Computed values

| Compound | Symmetry | Theory | Result |
|---|---|---|---|
| Bi2S4Sn | R-3m | r²SCAN+rVV10 | electron effective mass m* 0.27 m0 |
| In3Y2Zn | P63/mmc | DFT (r2SCAN) | crystal density 6.77 g/cm3 |
| Al5Ca4SnSr | P-6m2 | DFT (r2SCAN) | average partial charge on strontium by Bader partitioning 1.22 e; average partial charge on calcium by Bader partitioning 1.29 e; average partial charge on aluminum by Bader partitioning -0.82 e; average partial charge on tin by Bader partitioning -2.31 e |
| BiCoSe | Pmn21 | DFT (r2SCAN) | stiffness matrix element C11 148 GPa; stiffness matrix element C12 65.5 GPa; stiffness matrix element C13 38.4 GPa; stiffness matrix element C22 138 GPa; stiffness matrix element C23 33.9 GPa; stiffness matrix element C33 187 GPa |